DFT results

According to r2SCAN+rVV10, the reaction [C7H5O2]* + HfCl4 → Cl* + [C7H5O2]HfCl3* at a full inhibitor layer of benzoic acid (bound by PhCOOH → C7H5O2* + ½ H2; 5.4 per nm²), less one molecule per cell, on bare Cu(111) (1.48 nm² cell) has a Bader charge of the reacting Cu atom at the transition state of -0.27 e, a Bader charge of the reacting O atom at the transition state of -1.27 e, a Bader charge of the reacting Hf atom at the transition state of 2.43 e and a Bader charge of the reacting Cl atom at the transition state of -0.60 e.